Crystal & Symmetry & System & Theory & Substitution energy [eV] \\
\hline
tetragonal Ga$_{2}$HfZr$_{2}$ & P4/mbm, no. 127 & substitutional Sn impurity at the Ga site, substitution level 1/12 & MACE-MPA-0 (machine-learned potential) & 0.27 \\